DFT results

| Formula | Symmetry | System | Method | Remark | Result |
|---|---|---|---|---|---|
| pristine GaN(10-10) | - | surface Ga atom (bonded to 3 N, and to N of the adsorbate; 0.1 Å below the adsorbate-free surface's top heavy atom; one of 2 alike) beside reacted SiH(NMe2)3 (split into C4H13N2Si (on Ga and N) and C2H6N (on Ga)), coverage 1.01 per nm² | r²SCAN on r²SCAN+rVV10 geometries | other products may be lower | Bader charge of Ga (ground state) 1.61 e; Bader charge of Ga (with the core hole, counting its charge) 1.92 e; range of the initial-state Ga 2p3/2 shifts over the like atoms (highest less lowest) 0.09 eV |
| clean β-Ga2O3(010) surface | - | surface Ga atom (bonded to 5 O; 1.7 Å below the adsorbate-free surface's top heavy atom) beside reacted HCl (split into Cl (on Ga) and H (on O)), coverage 0.73 per nm² | r²SCAN on r²SCAN+rVV10 geometries | the surface is metastable, as it has a lower form; other products may be lower | Bader charge of Ga (ground state) 1.93 e; Bader charge of Ga (with the core hole, counting its charge) 2.31 e |
| zinc-blende GaAs | - | complex formed by a N atom occupying an As lattice site and a Sn atom occupying a Ga lattice site (N_As–Sn_Ga), charge -1, atom: Ga with 1 N at 1.93 Å and 3 As at 2.45 to 2.55 Å, 1.9 Å from the defect | r2SCAN | - | Bader charge of Ga (ground state) 0.92 e; change in the Bader charge of Ga (from the perfect crystal) 0.25 e |
| zinc-blende GaP | F-43m | N on P's site next to O on P's site, charge -1, atom: Ga with 1 O at 2.02 Å, 2 P at 2.43 to 2.46 Å and 1 Ga at 2.62 Å, 2.0 Å from the defect | r2SCAN | - | Bader charge of Ga (ground state) 0.85 e; change in the Bader charge of Ga (from the perfect crystal) 0.05 e |
| CuAu-I ordered In0.5Ga0.5As | P-4m2, No. 115 | complex formed by a C atom occupying an As lattice site and a Te atom occupying an As lattice site (C_As–Te_As), In and Ga in alternate (001) planes (the real alloy is mostly random), charge 0, atom: Ga with 1 C at 2.00 Å, 2 As at 2.51 Å and 1 Te at 2.85 Å, 2.0 Å from the defect | r2SCAN | - | Bader charge of Ga (ground state) 0.82 e; change in the Bader charge of Ga (from the perfect crystal) 0.14 e |
| AuAl2 | Fm-3m | Ga migration by the vacancy mechanism, on Al's site, paired with a vacancy of Al | r2SCAN | - | Bader charge of Ga (in the lowest state) 0.45 e; magnetic moment of Ga (in the lowest state) 0 μB; relaxation volume (in the lowest state) -2.2 Å³; shortest Ga-Au distance (in the lowest state) 2.62 Å; shortest Ga-Al distance (in the lowest state) 3.00 Å |
| an extra Ga atom in hydrogenated amorphous silicon carbonitride (SiCN:H) with 21% H | - | charge 0, mean over cells' lowest sites | r2SCAN | the glass is a bond-switching model; the guest binds to a flaw of the glass in some cells | Bader charge of Ga 0.70 e |
| Ga_Ti substitutional defect in amorphous Ru50Ti50 | - | mean over sites | r2SCAN | a learned potential made the glass | Bader charge of Ga -0.03 e; Bader volume of Ga 13.9 Å³; magnetic moment of Ga 0 μB; distance from Ga to its nearest atom 2.56 Å |